1. ScInN₂ (scandium indium nitride) in P3̄m1: r2SCAN elastic Debye temperature 641.1 K
2. BaSrNb₄O₁₂ (barium strontium niobium oxide) in P2/m: PBE0-1/3 elastic Debye temperature 471.9 K
3. Mg₂LaZnP₃ (magnesium lanthanum zinc phosphide) in P6₃/mmc: BEEF-vdW elastic Debye temperature 367.1 K
4. MgLa₂TiO₆ (magnesium lanthanum titanium oxide) in C2/m: PBEsol elastic Debye temperature 530.9 K
5. Li4H2O2BrCl in Pm: PBEsol elastic Debye temperature 355.3 K
6. Nb5Pb3 in Cmmm: PBEsol elastic Debye temperature 212.7 K
7. Hg1 Pb1 Se1 Te1 in Cm: r2SCAN elastic Debye temperature 112.7 K
8. K2PdF3Br in Amm2: PBEsol elastic Debye temperature 199.7 K